[r2SCAN+rVV10] Pt(111), with a quarter layer of O in fcc hollows (2×2), etch step *Pt + *OH + HCl(g) → *Pt-Cl + H2O(g) (HCl turning OH into H2O; once the site has reacted with 1 HCl), surface unit cell of 1.07 nm² (remark: its electronic state is in doubt): zero-point correction to the adsorption energy before reaction = 0.05 eV, zero-point correction to the reaction energy (from the separated reactants to the separated products) = 0.05 eV
[r2SCAN+rVV10] otherwise H-terminated Ge(110), reaction SbCl3(g) → SbCl2* + Cl* (dissociative adsorption) at two bonded surface atoms (bare Ge and bare Ge), surface cell area 1.36 nm²: zero-point correction to the adsorption energy before reaction = 0.01 eV, zero-point correction to the reaction energy (from the separated reactants to the product) = 0.03 eV
[r2SCAN+rVV10] bare β-Si3N4(0001), etch step PF3(g) → F (on 1 Si) + PF2 (on 1 N and 1 Si) (PF3 breaking its P-F bond), 1.50 nm² cell (remark: the adsorbed state is a chemically bound adduct; the path starts from an adduct; the surface is metastable, as it has a lower form): zero-point correction to the adsorption energy before reaction = 0.08 eV
[r2SCAN+rVV10] hydroxylated α-cristobalite SiO2(101) (4.9 OH/nm², single silanols), etch step (*NH)Si(CH3)3 + HCl(g) → *NH2 + SiCl(CH3)3(g) (HCl breaking the last Si-N back bond), 1.63 nm² supercell (remark: a proton is already shared or passed in the adsorbed state): zero-point correction to the adsorption energy before reaction = 0.18 eV